Simulation summary

* intermetallic Fe2CoPt3 [P2/m]: r2SCAN ΔHf -0.3 eV atom⁻¹
* germanium dioxide [C2/m]: PBEsol ΔHf -1.7 eV atom⁻¹; vs experiment: GeO2 (phase not stated): formation enthalpy = -580 kJ/mol (298 K)
* C2 P2 Ti3 V1 [P3m1]: PBEsol ΔHf -1.0 eV atom⁻¹
* barium calcium fluoride (Ba2CaF6) [Immm]: PET-MAD-S 1.6 (machine-learned potential) ΔHf -4.2 eV atom⁻¹
* bismuth niobate [I41/a]: r²SCAN+rVV10 ΔHf -2.3 eV atom⁻¹
* Rb2LiHgF6 [Fm-3m]: PBEsol ΔHf -2.2 eV atom⁻¹
* intermetallic Rh2AgSn2 [P4/mbm]: PBEsol ΔHf -0.4 eV atom⁻¹
* indium gallium tungsten oxide (InGaWO6) [P-421m]: PBEsol ΔHf -1.9 eV atom⁻¹